Calculated properties

Formula, Symmetry, Case, Theory, Remark, Result
C (carbon), "Fd-3m, No. 227", "O substitutional neighboring an Al substitutional, charge 0, spin 1/2, about Cs symmetry, nucleus: C with 4 C at 1.53 to 1.55 Å, 2.34 Å from the atom with the most spin", r2SCAN on HSE06 geometries, in a test radical the isotropic part was over 25% off the all-electron value, ¹³C Fermi contact term a 31.7 MHz; dipolar ¹³C hyperfine coupling constant T (A∥ = a_iso + 2T) 3.62 MHz
interstitial H in amorphous Sn-Zn-O with an Sn/Zn atomic ratio of 2/1, -, "charge state -1, H bonded to Sn (1.73 Å), closest O 2.49 Å away from H", r²SCAN, a learned potential made the glass; this method's wavenumbers just missed their lab check, highest harmonic wavenumber of H 1816 cm^-1; Bader charge of the hydrogen atom -0.34 e
the reaction Ti(CH3)Cl3* + SiI3* → Ti(CH3)Cl2* + SiClI3* on Si-terminated C49-TiSi2(021) (axes a < c < b), -, -, rev-vdW-DF2, DFT didn't follow the whole path, "length of the breaking Ti-Cl bond in the transition state 2.25 angstrom; Cl–Si distance in the transition state, forming bond 3.72 angstrom; imaginary frequency of the transition state (magnitude, rigid slab) 35 cm^-1; net Bader charge of the adsorbate at the transition state -0.38 e; ΔZPE‡ (forward) -0.01 eV"
bare wurtzite ZnO(10-10), -, "ordered monolayer of the sulfonic acid C10H5F17O3S (R-SO3H → RSO3* + H*, R = 1H,1H,2H,2H-perfluorodecyl, H* on a surface anion), 1.99 molecules per nm², 1 per cell", rev-vdW-DF2, this kind of calculation missed its lab check, "SAM thickness (uncoated surface's top atom to molecules' top atom, H atoms excluded) 9.9 angstrom"
α-AlF3(01-12) at its fivefold site, -, "ligand transfer F* + AlCl(CH3)2 → CH3* + AlFCl(CH3), which hands CH3 to a top Al atom (originally bonded to 5 F), 1.92 nm² cell", ωB97M-V//r2SCAN+rVV10, r2SCAN+rVV10 missed its lab check on barriers; a higher saddle may lie on the way; a lower path may exist; the saddle may be that of another motion, energy barrier from the adsorbed state 0.71 eV; ΔETS (relative to the separated reactants) -1.43 eV; reverse barrier from the adsorbed products 0.52 eV
the reaction Sc(Me-amd)Cp2* + H* → Sc(Me-amd)(Cp)* + CpH* on Al/Sc-terminated Al3Sc(111) precovered with 6.9 H per nm², -, "2.03 nm² cell, Me-amd: N,N'-dimethylacetamidinate", r2SCAN+rVV10//rev-vdW-DF2, "the same calculation in rev-vdW-DF2 missed its lab check on clean surfaces' barriers; the layer rearranges into a higher form than its reference, and a lower one may exist; the search may have missed a lower arrangement of the layer; the barrier may be too low, as DFT didn't follow the whole path; DFT didn't follow the whole path; the saddle is mainly another motion than the bond's breaking", Ea relative to separately adsorbed reactants 1.80 eV
clean m-ZrO2(-111), -, "surface Zr atom (bonded to 6 O, and to N of the adsorbate; 1.0 Å below the adsorbate-free surface's top heavy atom; one of 3 alike) beside intact adsorbed ZrCp(NMe2)3, adsorbed at an areal density of 0.75/nm²", r2SCAN+rVV10, -, distance from Zr to its nearest bonded O neighbour 2.09 angstrom; distance from Zr to its farthest bonded O neighbor 2.28 angstrom; zirconium–nitrogen bond distance to the adsorbate 2.43 angstrom
"gallium zinc oxide (amorphous, 1 Ga per 5 Zn)", -, "O atom (bonded to 2 Ga and 1 Zn; 3.86 Å from the defect) at interstitial H (charge -1; as a hydroxyl; nearest metals Zn at 2.5 Å, Zn at 2.5 Å, Zn at 3.3 Å, Zn at 3.4 Å and Zn at 3.6 Å)", r²SCAN, "not checked against measurements; a learned potential made the glass; it may ionize in a larger cell; metals trap two of the electrons, and in HSE06 such forms are almost never as stable as charge +1; without the cell's charged background, about 0.2 eV higher per unit of positive charge; with the core hole its sign may differ", "initial-state contribution to the O 1s binding energy shift from the average over O atoms in the defect-free film 0.21 eV; ΔEB(O 1s, initial state) with respect to the same site in the defect-free cell -0.10 eV"
HfO2 (polar orthorhombic Pca2₁) doped with Gd on 6.25% of the cation sublattice and charge-balanced by vacancies on 1.56% of O sites, -, "Hf30Gd2O63 SQS (one configuration), (111) film strained biaxially by -1%, collective polarization reversal, o-t-o path", r²SCAN, the same calculation in r2SCAN+rVV10 missed its lab check; real films switch at far lower fields, "homogeneous-switching coercive field from the path's steepest slope, forward 14.3 MV/cm; backward-switching intrinsic Ec, from the steepest gradient of the energy–polarization path 11.4 MV/cm"
"the aqueous conversion of [Ga(C2H3O2)3(H2O)3] (octahedral, singlet, ligand bound by 3 carboxyl O) to [Ga(C2H3O2)3(H2O)2] (octahedral, singlet, ligand bound by 4 carboxyl O)", -, "balanced by liquid water; ligand, in any protonation state: acetate", LC-ωPBE-D3(BJ)/SMD//B3LYP-D4 with no outer waters, not checked against measurements, standard-state Gibbs free energy change (25 °C) -4.5 kJ/mol
amorphous In-Zn oxide (In:Zn = 1:2), -, "O atom (neighbours Zn at 1.89 Å (which has 3 O), Zn at 1.96 Å (4 O), Zn at 2.00 Å (4 O), Zn at 2.05 Å (4 O); 3.11 Å from the defect) at an O vacancy (charge 0; the missing O was bonded to 2 In and 2 Zn; nearest metals In at 1.5 Å, Zn at 1.9 Å, Zn at 2.4 Å, In at 2.5 Å and Zn at 2.9 Å), 1 eV broadening, energy scale calibrated to ZnO's measured peak", LAK with a full core hole on r2SCAN geometries, such values missed their lab check; a learned potential made the glass; includes a lasting rearrangement of the glass, rising-edge energy at 0.25 Mb in the O K-edge absorption spectrum 532.00 eV; centre of gravity of the oxygen K-edge X-ray absorption spectrum over 528–548 eV 538.67 eV; O K-edge XANES peak energy (peak 1 of 4) 534.5 eV; position of the 2nd of 4 oxygen K-edge absorption peaks 536.9 eV; O K-edge photoabsorption peak location (no. 3 of 4) 542.5 eV; O K-edge NEXAFS peak position (4th of 4) 547.1 eV
gaseous BCpCl2, -, name: dichloro(cyclopentadienyl)borane, binary-encounter-Bethe (BEB) theory on G0W0 levels//ωB97X-D3(BJ), not checked against measurements, position of the maximum in the electron ionisation cross-section 71 eV
a shorted capacitor of polar (Pca21) Hf0.5Zr0.5O2 (001) between Mo(110) electrodes, -, "8 cation planes thick, ordered alloy, bcc Mo strained to fit the film, abrupt single-domain model, polarization counted from cubic fluorite, with W in place of all the outermost cations and 1 O added for each outermost cation at its top interface", r2SCAN+rVV10, "not checked against measurements; such voltages were far off in lab checks, mostly with the wrong sign", "built-in voltage (ΦBn,top − ΦBn,bottom)/q at D = 0 0.55 V"
Rh interstitial in amorphous SiBCN with an H content of 8%, -, "charge state 0, ground-state site in each structural model, averaged over models", r²SCAN, the glass is a bond-switching model; the guest binds to a flaw of the glass in some cells; charge or spin leaves the guest in some cells, QB(Rh) -0.27 e; total magnetization 1 μ_B
Ta2AlC, "P63/mmc, No. 194", "vacancy-assisted Ag migration, substituting for Al, as a complex with a vacant Al site", optB86b-vdW on r2SCAN geometries, the same calculation in r2SCAN missed its lab check, activation energy for diffusion with a frozen-in vacancy concentration 0.76 eV
diffusion of the pair of substitutional Co and a vacancy on Ni sites in bulk MnP-type NiSi, -, -, GGA-PBEsol, not checked against measurements, migration energy 2.67 eV